Calculated properties

Q: What does OFR2 give for Cr3Si-type AlNb3?
A: The density of states within about 0.4 eV of the Fermi level is 1.251 states/eV per atom.

Task: estimate the HSE06 result for a chromium atom occupying a niobium lattice site in AlNb2C MAX phase (on 1 of 16 sublattice sites).
Answer: density of states within about 0.4 eV of the Fermi level 0.301 states/eV per atom

Q: What does HSE06 give for a copper atom occupying a palladium lattice site in GaPdY2 (space group No. 11) (on 1 of 8 sublattice sites) (remark: doubtful: the k-mesh, or the interpolation on it, may be too coarse)?
A: The density of states within about 0.4 eV of the Fermi level is 0.440 states/eV per atom.

Q: What does BEEF-vdW give for a cadmium atom occupying a nickel lattice site in CsCl-type AlNi (on 1 of 16 sublattice sites)?
A: The density of states within about 0.4 eV of the Fermi level is 0.416 states/eV per atom.